First-principles data

With r2SCAN, static, by perturbation theory, we obtain for Ca2La2O(BO3)2F2 (P-62m, hexagonal) a powder average of the second-order non-linear coefficient d at zero frequency of 2.23 pm/V and a static SHG d_max (parallel polarizations) of 3.23 pm/V.
With r2SCAN, static, by perturbation theory, we obtain for CsGaH4 (Imm2, orthorhombic) a powder average of the second-order non-linear coefficient d at zero frequency of 0.72 pm/V and a static SHG d_max (parallel polarizations) of 1.25 pm/V.
Calculations on Mg2TiGeO6 (R3, rhombohedral) with r2SCAN, static, by perturbation theory yield a powder average of the second-order non-linear coefficient d at zero frequency of 2.14 pm/V and a static SHG d_max (parallel polarizations) of 3.03 pm/V.
With r2SCAN, static, by perturbation theory, we obtain for H2Si2O3 (P6mm) a powder average of the second-order non-linear coefficient d at zero frequency of 0.62 pm/V and a static SHG d_max (parallel polarizations) of 0.77 pm/V.
Calculations on BiBeHBO4(OH) (P1) with r2SCAN, static, by perturbation theory yield a powder average of the second-order non-linear coefficient d at zero frequency of 3.39 pm/V and a static SHG d_max (parallel polarizations) of 5.57 pm/V.
Calculations on SrRuZnH6 (R3m) with r2SCAN, static, by perturbation theory yield a powder average of the second-order non-linear coefficient d at zero frequency of 10.83 pm/V and a static SHG d_max (parallel polarizations) of 15.78 pm/V.
Calculations on Li2BeGeO4 (Pc, monoclinic) with r2SCAN, static, by perturbation theory yield a powder average of the second-order non-linear coefficient d at zero frequency of 0.59 pm/V and a static SHG d_max (parallel polarizations) of 0.89 pm/V.
Calculations on Tl2PbSiS4 (Cm, monoclinic) with r2SCAN, static, by perturbation theory yield a powder average of the second-order non-linear coefficient d at zero frequency of 23.19 pm/V and a static SHG d_max (parallel polarizations) of 34.82 pm/V.